DFT results

Compound & Space group & Case & Functional & Remark & Result \\
\hline
PbHgS & Cmme & - & r2SCAN+rVV10 & - & plasma frequency anisotropy ωp,mid/ωp,max along the principal axes 0.84; total solar absorptance of a smooth, flat surface 58 %; light transmittance τv of a layer of thickness 200 nm under daylight illumination 0.00 %; plasmonic figure of merit −ε′/ε″ at 555 nm 0.00; optical reflectivity at a wavelength of 555 nm 41 %; difference in reflectivity between polarization directions at a wavelength of 555 nm 13 points \\
La₄Sb₂Te & I4/mmm, tetragonal & - & r2SCAN+rVV10 & - & plasma frequency anisotropy ωp,mid/ωp,max along the principal axes 1; total solar absorptance of a smooth, flat surface 58 %; light transmittance τv of a layer of thickness 10 nm under daylight illumination 43 %; plasmonic figure of merit −ε′/ε″ at 633 nm 0.00; optical reflectivity at a wavelength of 633 nm 35 %; difference in reflectivity between polarization directions at a wavelength of 633 nm 2 points \\
Ta2Se & C2/m & - & r2SCAN & - & plasma frequency anisotropy ωp,mid/ωp,max along the principal axes 0.84; total solar absorptance of a smooth, flat surface 44 %; light transmittance τv of a layer of thickness 200 nm under daylight illumination 0.00 %; plasmonic figure of merit −ε′/ε″ at 555 nm 0.00; optical reflectivity at a wavelength of 555 nm 50 %; difference in reflectivity between polarization directions at a wavelength of 555 nm 7 points \\
AlHf₃C & Cmcm, orthorhombic & - & r2SCAN & - & plasma frequency anisotropy ωp,mid/ωp,max along the principal axes 0.59; total solar absorptance of a smooth, flat surface 50 %; light transmittance τv of a layer of thickness 10 nm under daylight illumination 28 %; plasmonic figure of merit −ε′/ε″ at 633 nm 0.00; optical reflectivity at a wavelength of 633 nm 48 %; difference in reflectivity between polarization directions at a wavelength of 633 nm 7 points \\
Zr₅Sb₃S & P6₃/mcm, hexagonal & - & r2SCAN & - & plasma frequency anisotropy ωp,mid/ωp,max along the principal axes 0.68; total solar absorptance of a smooth, flat surface 43 %; light transmittance τv of a layer of thickness 10 nm under daylight illumination 29 %; plasmonic figure of merit −ε′/ε″ at 633 nm 0.26; optical reflectivity at a wavelength of 633 nm 58 %; difference in reflectivity between polarization directions at a wavelength of 633 nm 14 points \\
Zn₅MoZr₆ & Cmmm, orthorhombic & - & r2SCAN & - & plasma frequency anisotropy ωp,mid/ωp,max along the principal axes 0.99; total solar absorptance of a smooth, flat surface 45 %; light transmittance τv of a layer of thickness 200 nm under daylight illumination 0.00 %; plasmonic figure of merit −ε′/ε″ at 555 nm 0.00; optical reflectivity at a wavelength of 555 nm 56 %; difference in reflectivity between polarization directions at a wavelength of 555 nm 3 points \\
Pd₆HfSc & P6₃/mmc, hexagonal & - & r2SCAN & - & plasma frequency anisotropy ωp,mid/ωp,max along the principal axes 0.86; total solar absorptance of a smooth, flat surface 48 %; light transmittance τv of a layer of thickness 200 nm under daylight illumination 0.00 %; plasmonic figure of merit −ε′/ε″ at 555 nm 0.00; optical reflectivity at a wavelength of 555 nm 55 %; difference in reflectivity between polarization directions at a wavelength of 555 nm 1 points \\
Y2Cu2In & P4/mbm & - & r2SCAN & - & plasma frequency anisotropy ωp,mid/ωp,max along the principal axes 0.66; total solar absorptance of a smooth, flat surface 41 %; light transmittance τv of a layer of thickness 10 nm under daylight illumination 34.4 %; plasmonic figure of merit −ε′/ε″ at 555 nm 0.02; optical reflectivity at a wavelength of 555 nm 43 %; difference in reflectivity between polarization directions at a wavelength of 555 nm 21 points \\
Ir₂Rh₇ & P3̄m1, trigonal & - & r2SCAN & - & plasma frequency anisotropy ωp,mid/ωp,max along the principal axes 1; total solar absorptance of a smooth, flat surface 17 %; light transmittance τv of a layer of thickness 10 nm under daylight illumination 9 %; plasmonic figure of merit −ε′/ε″ at 633 nm 1.00; optical reflectivity at a wavelength of 633 nm 81 %; difference in reflectivity between polarization directions at a wavelength of 633 nm 0 points \\
Ga₂Cu₂Ca & I4/mmm, tetragonal & - & r2SCAN & - & plasma frequency anisotropy ωp,mid/ωp,max along the principal axes 0.94; total solar absorptance of a smooth, flat surface 28 %; light transmittance τv of a layer of thickness 10 nm under daylight illumination 35 %; plasmonic figure of merit −ε′/ε″ at 633 nm 0.81; optical reflectivity at a wavelength of 633 nm 66 %; difference in reflectivity between polarization directions at a wavelength of 633 nm 17 points \\
tetradymite-type Hf₂PTe₂ & - & - & r2SCAN+rVV10 & - & plasma frequency anisotropy ωp,mid/ωp,max along the principal axes 1; total solar absorptance of a smooth, flat surface 57 %; light transmittance τv of a layer of thickness 10 nm under daylight illumination 39 %; plasmonic figure of merit −ε′/ε″ at 633 nm 0.00; optical reflectivity at a wavelength of 633 nm 32 %; difference in reflectivity between polarization directions at a wavelength of 633 nm 17 points \\
WC-type zirconium monotelluride & - & - & r2SCAN+rVV10 & only rough, in a semimetal & plasma frequency anisotropy ωp,mid/ωp,max along the principal axes 0.79 \\
OsBaSi & P4/nmm, tetragonal & - & r2SCAN & - & plasma frequency anisotropy ωp,mid/ωp,max along the principal axes 1; total solar absorptance of a smooth, flat surface 61 %; light transmittance τv of a layer of thickness 10 nm under daylight illumination 54 %; plasmonic figure of merit −ε′/ε″ at 633 nm 0.00; optical reflectivity at a wavelength of 633 nm 27 %; difference in reflectivity between polarization directions at a wavelength of 633 nm 11 points \\
AuCaP & P6₃/mmc, hexagonal & - & r2SCAN & only rough, in a semimetal & plasma frequency anisotropy ωp,mid/ωp,max along the principal axes 1 \\
Ga₂Bi₂Te₅ & P3̄m1, trigonal & - & r2SCAN & - & plasma frequency anisotropy ωp,mid/ωp,max along the principal axes 1; total solar absorptance of a smooth, flat surface 39 %; light transmittance τv of a layer of thickness 10 nm under daylight illumination 14 %; plasmonic figure of merit −ε′/ε″ at 633 nm 0.00; optical reflectivity at a wavelength of 633 nm 58 %; difference in reflectivity between polarization directions at a wavelength of 633 nm 4 points \\
Cu3Be & P4/mmm & - & r2SCAN & - & plasma frequency anisotropy ωp,mid/ωp,max along the principal axes 1; total solar absorptance of a smooth, flat surface 17 %; light transmittance τv of a layer of thickness 10 nm under daylight illumination 42 %; plasmonic figure of merit −ε′/ε″ at 633 nm 3.23; optical reflectivity at a wavelength of 633 nm 88 %; difference in reflectivity between polarization directions at a wavelength of 633 nm 0 points \\
Al₃FeMn₂ & P4/mmm, tetragonal & - & r2SCAN & - & plasma frequency anisotropy ωp,mid/ωp,max along the principal axes 1; total solar absorptance of a smooth, flat surface 43 %; light transmittance τv of a layer of thickness 10 nm under daylight illumination 25 %; plasmonic figure of merit −ε′/ε″ at 633 nm 0.08; optical reflectivity at a wavelength of 633 nm 56 %; difference in reflectivity between polarization directions at a wavelength of 633 nm 1 points \\
Pd₅Te & C2/m, monoclinic & - & r2SCAN & - & plasma frequency anisotropy ωp,mid/ωp,max along the principal axes 0.94; total solar absorptance of a smooth, flat surface 38 %; light transmittance τv of a layer of thickness 10 nm under daylight illumination 27 %; plasmonic figure of merit −ε′/ε″ at 633 nm 0.35; optical reflectivity at a wavelength of 633 nm 61 %; difference in reflectivity between polarization directions at a wavelength of 633 nm 0 points \\
Bi₃Ca₇O₂ & Cmmm, orthorhombic & - & r2SCAN & - & plasma frequency anisotropy ωp,mid/ωp,max along the principal axes 0.88; total solar absorptance of a smooth, flat surface 68 %; plasmonic figure of merit −ε′/ε″ at 1550 nm 0.26; optical reflectivity at a wavelength of 1550 nm 50 %; difference in reflectivity between polarization directions at a wavelength of 1550 nm 16 points \\
HfAg3 & P4/nmm & - & r2SCAN+D4 & - & plasma frequency anisotropy ωp,mid/ωp,max along the principal axes 1; total solar absorptance of a smooth, flat surface 31 % \\
Sc₄SiS₂ & Cmcm, orthorhombic & - & r2SCAN & - & plasma frequency anisotropy ωp,mid/ωp,max along the principal axes 0.89; total solar absorptance of a smooth, flat surface 52 %; light transmittance τv of a layer of thickness 200 nm under daylight illumination 0.00 %; plasmonic figure of merit −ε′/ε″ at 555 nm 0.00; optical reflectivity at a wavelength of 555 nm 39 %; difference in reflectivity between polarization directions at a wavelength of 555 nm 8 points \\
chalcopyrite SnCdSb₂ & - & wavelength: 555, thickness: 200 & PBEsol & only rough, in a semimetal & plasma frequency anisotropy ωp,mid/ωp,max along the principal axes 0.91 \\
Ni₃Co₄ & P6₃/m, hexagonal & - & r2SCAN+rVV10 & - & plasma frequency anisotropy ωp,mid/ωp,max along the principal axes 0.99; total solar absorptance of a smooth, flat surface 29 %; plasmonic figure of merit −ε′/ε″ at 800 nm 0.25; optical reflectivity at a wavelength of 800 nm 67 %; difference in reflectivity between polarization directions at a wavelength of 800 nm 6 points \\
NiAs-type scandium monotelluride & - & - & r2SCAN+rVV10 & - & plasma frequency anisotropy ωp,mid/ωp,max along the principal axes 0.71; total solar absorptance of a smooth, flat surface 58 %; light transmittance τv of a layer of thickness 10 nm under daylight illumination 63 %; plasmonic figure of merit −ε′/ε″ at 633 nm 0.00; optical reflectivity at a wavelength of 633 nm 28 %; difference in reflectivity between polarization directions at a wavelength of 633 nm 13 points \\
Sc2TaCo3 & Cmmm & - & r2SCAN & - & plasma frequency anisotropy ωp,mid/ωp,max along the principal axes 0.85; total solar absorptance of a smooth, flat surface 50 %; light transmittance τv of a layer of thickness 10 nm under daylight illumination 22 %; plasmonic figure of merit −ε′/ε″ at 633 nm 0.00; optical reflectivity at a wavelength of 633 nm 45 %; difference in reflectivity between polarization directions at a wavelength of 633 nm 0 points \\
Hf₄UN₆ & Cmcm, orthorhombic & - & r2SCAN & - & plasma frequency anisotropy ωp,mid/ωp,max along the principal axes 0.57; total solar absorptance of a smooth, flat surface 57 %; light transmittance τv of a layer of thickness 10 nm under daylight illumination 73 %; plasmonic figure of merit −ε′/ε″ at 633 nm 0.23; optical reflectivity at a wavelength of 633 nm 36 %; difference in reflectivity between polarization directions at a wavelength of 633 nm 28 points \\
Cr₂Ta₂C₃ & R3̄m, rhombohedral & - & r2SCAN & - & plasma frequency anisotropy ωp,mid/ωp,max along the principal axes 1; total solar absorptance of a smooth, flat surface 40 %; light transmittance τv of a layer of thickness 10 nm under daylight illumination 19 %; plasmonic figure of merit −ε′/ε″ at 633 nm 0.26; optical reflectivity at a wavelength of 633 nm 68 %; difference in reflectivity between polarization directions at a wavelength of 633 nm 3 points \\
In₂Rh₂Ba₃ & C2/m, monoclinic & - & r2SCAN+rVV10 & - & plasma frequency anisotropy ωp,mid/ωp,max along the principal axes 0.92; total solar absorptance of a smooth, flat surface 47 %; light transmittance τv of a layer of thickness 200 nm under daylight illumination 0.00 %; plasmonic figure of merit −ε′/ε″ at 555 nm 0.27; optical reflectivity at a wavelength of 555 nm 51 %; difference in reflectivity between polarization directions at a wavelength of 555 nm 10 points \\
Ir₂NiSr₂ & Immm, orthorhombic & - & r2SCAN & - & plasma frequency anisotropy ωp,mid/ωp,max along the principal axes 0.67; total solar absorptance of a smooth, flat surface 47 %; light transmittance τv of a layer of thickness 200 nm under daylight illumination 0.00 %; plasmonic figure of merit −ε′/ε″ at 555 nm 0.00; optical reflectivity at a wavelength of 555 nm 47 %; difference in reflectivity between polarization directions at a wavelength of 555 nm 24 points \\
In₄Ni₂Dy₅ & Pbam, orthorhombic & - & r2SCAN+rVV10 & - & plasma frequency anisotropy ωp,mid/ωp,max along the principal axes 0.60; total solar absorptance of a smooth, flat surface 44 %; light transmittance τv of a layer of thickness 200 nm under daylight illumination 0.00 %; plasmonic figure of merit −ε′/ε″ at 555 nm 0.00; optical reflectivity at a wavelength of 555 nm 52 %; difference in reflectivity between polarization directions at a wavelength of 555 nm 2 points \\
Heusler InAu₂Er & - & - & r2SCAN & - & plasma frequency anisotropy ωp,mid/ωp,max along the principal axes 1; total solar absorptance of a smooth, flat surface 26 %; light transmittance τv of a layer of thickness 10 nm under daylight illumination 36 %; plasmonic figure of merit −ε′/ε″ at 350 nm 0.00; optical reflectivity at a wavelength of 350 nm 32 %; difference in reflectivity between polarization directions at a wavelength of 350 nm 0 points \\
hexagonal Pd₂Ge & P6̄2m, hexagonal & - & r2SCAN & - & plasma frequency anisotropy ωp,mid/ωp,max along the principal axes 0.83; total solar absorptance of a smooth, flat surface 43 %; light transmittance τv of a layer of thickness 200 nm under daylight illumination 0.00 %; plasmonic figure of merit −ε′/ε″ at 555 nm 0.06; optical reflectivity at a wavelength of 555 nm 59 %; difference in reflectivity between polarization directions at a wavelength of 555 nm 4 points \\